Computed values

[LDA] NbW3TeS3Se4, freestanding sheet (remark: doubtful: it includes the strain energy of another functional's geometry): energy of mixing from NbW3S4Se4 and NbW3Te4Se4 as such sheets = 8.329 meV/atom